Q: What does DFT (PBE) give for a neutral Co vacancy in NiCo2S4 [I41/amd] (28-atom cell, from the pure elements)?
A: The formation enthalpy is 2.7 eV.

Task: estimate the rev-vdW-DF2 result for a neutral sulfur vacancy defect in MoSTe [P-3m1, trigonal] (biaxial ε∥ = +3%, (0001) plane in the ordered lattice's basis, cell size 24 atoms, μi at pure-element values).
Answer: formation enthalpy 3.6 eV

Q: What does DFT (PBEsol) give for a neutral carbon vacancy defect (4-fold site) in indium aluminum carbide InAl3C3 [P-6m2, hexagonal] (28-atom simulation cell, with respect to the elemental phases)?
A: The formation enthalpy is -1.3 eV.

Q: What does PET-OMat-S (machine-learned potential) give for a neutral carbon vacancy defect (site 3 of 3) in Hf2Ti2C3N [R3m, rhombohedral] (32-atom simulation cell, with respect to the elemental phases)?
A: The formation enthalpy is 1.4 eV.

Task: estimate the DFT (PBE) result for a neutral magnesium-on-tin antisite in magnesium tin bromide MgSn2Br6 [P-31m, trigonal] (27-atom simulation cell, with respect to the elemental phases) (remark: doubtful: it includes the strain energy of another functional's geometry).
Answer: formation enthalpy -2.4 eV

Task: estimate the MACE-MPA-0+D3(BJ) (machine-learned potential) result for a neutral Ga-on-Y antisite in YIn2GaN4 [Cm] (32-atom cell, from the pure elements).
Answer: formation enthalpy 1.9 eV

Q: What does MACE-MPA-0 (machine-learned potential) give for a neutral Ti-on-Zr antisite in TiZrN2 [R-3m] (28-atom cell, from the pure elements)?
A: The formation enthalpy is 0.0 eV.

Q: What does DFT (PBEsol) give for a neutral V vacancy in VPtSi [F-43m] (24-atom cell, from the pure elements)?
A: The formation enthalpy is 0.1 eV.